Simulation summary

rock salt strontium sulfide, N incorporated on the S sublattice by HSE06 hybrid DFT -> (2+/3+) triple donor level above the valence band 0.23 eV, (2+/3+) triple donor level below the conduction band 3.22 eV
IrAs3 in Im-3, S on As's site by HSE06 hybrid DFT -> (0/+) donor level above the valence band 0.01 eV, (0/+) donor level below the conduction band 0.74 eV, (-/0) acceptor level above the valence band 0.13 eV, (-/0) acceptor level below the conduction band 0.63 eV
zinc blende GeSi, La incorporated on the Ge sublattice by r²SCAN with HSE06 band edges -> (0/+) donor level above the valence band 0.29 eV, (0/+) donor level below the conduction band 0.81 eV, (-/0) acceptor level above the valence band 0.43 eV, (-/0) acceptor level below the conduction band 0.67 eV
As3 Ge2 Si1 in C2/m, #12, H interstitial by DD-RSH-CAM -> (-/+) transition level above the valence band 0.73 eV, (-/+) transition level below the conduction band 0.38 eV
Cu1 La1 Se2 in P21/c, #14, missing Se atom, Wyckoff position 4e at (0.41, 0.11, 0.72) by HSE06 hybrid DFT (remark: further charges may be stable) -> (0/2+) transition level above the valence band 0.98 eV, (0/2+) transition level below the conduction band 0.74 eV
Cu2 Hg1 Se4 Si1 in Pmn21, #31, Cr incorporated on the Cu sublattice by DD-RSH-CAM -> (0/+) donor level above the valence band 1.34 eV, (0/+) donor level below the conduction band 0.11 eV
Cd1 Cu2 S1 Se3 Si1 in Cm, #8, N incorporated on the S sublattice by DD-RSH-CAM -> (-/0) acceptor level above the valence band 1.00 eV, (-/0) acceptor level below the conduction band 1.19 eV
CuGa2AsTe2 in I-4m2, Te vacancy by HSE06 hybrid DFT -> (2-/0) transition level above the valence band 0.63 eV, (2-/0) transition level below the conduction band 0.31 eV
B1 aluminum nitride, interstitial Al by HSE06 hybrid DFT -> (2-/-) double acceptor level above the valence band 5.79 eV, (2-/-) double acceptor level below the conduction band 0.27 eV, (3-/2-) triple acceptor level above the valence band 5.84 eV, (3-/2-) triple acceptor level below the conduction band 0.22 eV
cubic indium arsenide in F-43m, #216, Nb incorporated on the In sublattice by HSE06 hybrid DFT -> (+/2+) double donor level above the valence band 0.03 eV, (+/2+) double donor level below the conduction band 0.39 eV, (0/+) donor level above the valence band 0.35 eV, (0/+) donor level below the conduction band 0.07 eV
PbAs2O6 in P-31m, Mo on As's site by DD-RSH-CAM -> (-/0) acceptor level above the valence band 3.06 eV, (-/0) acceptor level below the conduction band 1.89 eV
Cu6 Nb1 Te8 V1 in P-42m, #111, missing Te atom, 4n site at (0.25, 0.25, 0.37) by r²SCAN+rVV10 with HSE06 band edges (remark: further charges may be stable) -> (0/+) donor level above the valence band 0.45 eV, (0/+) donor level below the conduction band 0.90 eV